Simulation summary

Ga₃Ni₂Fe (P4/mmm, tetragonal)
functional: DFT-r2SCAN
absorptive part of the interband relative permittivity at 0.5 eV: 83
absorptive part of the interband relative permittivity at 0.75 eV: 51
absorptive part of the interband relative permittivity at 1 eV: 34
absorptive part of the interband relative permittivity at 1.25 eV: 25
absorptive part of the interband relative permittivity at 1.5 eV: 21
absorptive part of the interband relative permittivity at 2 eV: 17

eta-Sn₄Au (Ccce, orthorhombic)
functional: DFT-r2SCAN
absorptive part of the interband relative permittivity at 0.5 eV: 99
absorptive part of the interband relative permittivity at 0.75 eV: 78
absorptive part of the interband relative permittivity at 1 eV: 78
absorptive part of the interband relative permittivity at 1.25 eV: 59
absorptive part of the interband relative permittivity at 1.5 eV: 52
absorptive part of the interband relative permittivity at 2 eV: 37

RuHoGe (Pnma, orthorhombic)
functional: DFT-r2SCAN
absorptive part of the interband relative permittivity at 0.5 eV: 44
absorptive part of the interband relative permittivity at 0.75 eV: 28
absorptive part of the interband relative permittivity at 1 eV: 23
absorptive part of the interband relative permittivity at 1.25 eV: 26
absorptive part of the interband relative permittivity at 1.5 eV: 22
absorptive part of the interband relative permittivity at 2 eV: 16

Au2ZnGa2 (P-3m1)
functional: DFT-r2SCAN
absorptive part of the interband relative permittivity at 3 eV: 16
absorptive part of the interband relative permittivity at 5 eV: 3.3

Ag₅Rh₂La₄ (P2/m, monoclinic)
functional: DFT-r2SCAN
absorptive part of the interband relative permittivity at 3 eV: 10
absorptive part of the interband relative permittivity at 5 eV: 5.8

Cu₆Sr₂As₃ (P6̄2m, hexagonal)
functional: DFT-r2SCAN
absorptive part of the interband relative permittivity at 3 eV: 9.8
absorptive part of the interband relative permittivity at 5 eV: 6.0

Ga₅Co₂ (P6₃/mmc, hexagonal)
functional: DFT-r2SCAN
absorptive part of the interband relative permittivity at 3 eV: 17
absorptive part of the interband relative permittivity at 5 eV: 16

Hf3Ni2Au3 (P-62m)
functional: DFT-r2SCAN
absorptive part of the interband relative permittivity at 3 eV: 18
absorptive part of the interband relative permittivity at 5 eV: 8.4

InY₂C (R3̄m, rhombohedral)
functional: DFT-r2SCAN
absorptive part of the interband relative permittivity at 3 eV: 9.9
absorptive part of the interband relative permittivity at 5 eV: 5.6

GaPtTm (Pnma, orthorhombic)
functional: DFT-r2SCAN
absorptive part of the interband relative permittivity at 3 eV: 11
absorptive part of the interband relative permittivity at 5 eV: 7.1

SnIn₅Mg₄ (P4/mmm, tetragonal)
functional: DFT-r2SCAN
absorptive part of the interband relative permittivity at 0.5 eV: 124
absorptive part of the interband relative permittivity at 0.75 eV: 66
absorptive part of the interband relative permittivity at 1 eV: 73
absorptive part of the interband relative permittivity at 1.25 eV: 54
absorptive part of the interband relative permittivity at 1.5 eV: 39
absorptive part of the interband relative permittivity at 2 eV: 14

ScDySb (P4/nmm, tetragonal)
functional: r2SCAN+rVV10
absorptive part of the interband relative permittivity at 3 eV: 12
absorptive part of the interband relative permittivity at 5 eV: 8.1

NiPdZn6 (P4/mmm)
functional: DFT-r2SCAN
absorptive part of the interband relative permittivity at 3 eV: 12
absorptive part of the interband relative permittivity at 5 eV: 7.4

Ga₂RhHf₂ (P4/mbm, tetragonal)
functional: DFT-r2SCAN
absorptive part of the interband relative permittivity at 0.5 eV: 36
absorptive part of the interband relative permittivity at 0.75 eV: 30
absorptive part of the interband relative permittivity at 1 eV: 28
absorptive part of the interband relative permittivity at 1.25 eV: 23
absorptive part of the interband relative permittivity at 1.5 eV: 21
absorptive part of the interband relative permittivity at 2 eV: 17

La3Ni2Cu9 (Immm)
functional: DFT-r2SCAN
absorptive part of the interband relative permittivity at 3 eV: 12
absorptive part of the interband relative permittivity at 5 eV: 6.1

GaPdHo (Pnma, orthorhombic)
functional: DFT-r2SCAN
absorptive part of the interband relative permittivity at 3 eV: 9.0
absorptive part of the interband relative permittivity at 5 eV: 7.7

Pd₄La₂Si₃P (P4mm, tetragonal)
functional: DFT-r2SCAN
absorptive part of the interband relative permittivity at 3 eV: 8.6
absorptive part of the interband relative permittivity at 5 eV: 8.4

Sn₃PdCa₂ (Cm, monoclinic)
functional: DFT-r2SCAN
absorptive part of the interband relative permittivity at 3 eV: 14
absorptive part of the interband relative permittivity at 5 eV: 5.5

Lu2Cu2In (P4/mbm)
functional: DFT-r2SCAN
absorptive part of the interband relative permittivity at 0.5 eV: 55
absorptive part of the interband relative permittivity at 0.75 eV: 31
absorptive part of the interband relative permittivity at 1 eV: 30
absorptive part of the interband relative permittivity at 1.25 eV: 27
absorptive part of the interband relative permittivity at 1.5 eV: 21
absorptive part of the interband relative permittivity at 2 eV: 16

Ga₂ZnAgCa (I4̄m2, tetragonal)
functional: DFT-r2SCAN
absorptive part of the interband relative permittivity at 3 eV: 11
absorptive part of the interband relative permittivity at 5 eV: 5.5

InAuPd₃ (Cmcm, orthorhombic)
functional: DFT-r2SCAN
absorptive part of the interband relative permittivity at 3 eV: 11
absorptive part of the interband relative permittivity at 5 eV: 5.1

AgLa₂Sb (P4/mmm, tetragonal)
functional: r2SCAN+rVV10
absorptive part of the interband relative permittivity at 0.5 eV: 35
absorptive part of the interband relative permittivity at 0.75 eV: 37
absorptive part of the interband relative permittivity at 1 eV: 32
absorptive part of the interband relative permittivity at 1.25 eV: 23
absorptive part of the interband relative permittivity at 1.5 eV: 17
absorptive part of the interband relative permittivity at 2 eV: 12

Ti3GaC (Pmmm)
functional: DFT-r2SCAN
absorptive part of the interband relative permittivity at 3 eV: 15
absorptive part of the interband relative permittivity at 5 eV: 11

Ba2AuGe (Cmcm)
functional: DFT-r2SCAN
absorptive part of the interband relative permittivity at 3 eV: 7.4
absorptive part of the interband relative permittivity at 5 eV: 6.1

Zn₄WHf (F4̄3m, cubic)
functional: DFT-r2SCAN
absorptive part of the interband relative permittivity at 0.5 eV: 63
absorptive part of the interband relative permittivity at 0.75 eV: 49
absorptive part of the interband relative permittivity at 1 eV: 52
absorptive part of the interband relative permittivity at 1.25 eV: 27
absorptive part of the interband relative permittivity at 1.5 eV: 17
absorptive part of the interband relative permittivity at 2 eV: 18

Pt₅IrMg₆ (P2/m, monoclinic)
functional: DFT-r2SCAN
absorptive part of the interband relative permittivity at 3 eV: 9.0
absorptive part of the interband relative permittivity at 5 eV: 5.2

Al₂Ir₂Sr (P4/nmm, tetragonal)
functional: DFT-r2SCAN
absorptive part of the interband relative permittivity at 3 eV: 13
absorptive part of the interband relative permittivity at 5 eV: 4.7

SrAgIn2 (R-3m)
functional: DFT-r2SCAN
absorptive part of the interband relative permittivity at 0.5 eV: 22
absorptive part of the interband relative permittivity at 0.75 eV: 48
absorptive part of the interband relative permittivity at 1 eV: 28
absorptive part of the interband relative permittivity at 1.25 eV: 20
absorptive part of the interband relative permittivity at 1.5 eV: 13
absorptive part of the interband relative permittivity at 2 eV: 8.2

PdTaB (Cmcm, orthorhombic)
functional: DFT-r2SCAN
absorptive part of the interband relative permittivity at 3 eV: 18
absorptive part of the interband relative permittivity at 5 eV: 10

TiV2C2 (R-3m)
functional: DFT-r2SCAN
absorptive part of the interband relative permittivity at 0.5 eV: 56
absorptive part of the interband relative permittivity at 0.75 eV: 49
absorptive part of the interband relative permittivity at 1 eV: 38
absorptive part of the interband relative permittivity at 1.25 eV: 33
absorptive part of the interband relative permittivity at 1.5 eV: 32
absorptive part of the interband relative permittivity at 2 eV: 21

BaBSe₃ (C2/m, monoclinic)
functional: r2SCAN+rVV10
absorptive part of the interband relative permittivity at 3 eV: 0.28
absorptive part of the interband relative permittivity at 5 eV: 3.5

Zr8C3ON3 (R-3m)
functional: DFT-r2SCAN
absorptive part of the interband relative permittivity at 0.5 eV: 59
absorptive part of the interband relative permittivity at 0.75 eV: 35
absorptive part of the interband relative permittivity at 1 eV: 31
absorptive part of the interband relative permittivity at 1.25 eV: 20
absorptive part of the interband relative permittivity at 1.5 eV: 18
absorptive part of the interband relative permittivity at 2 eV: 13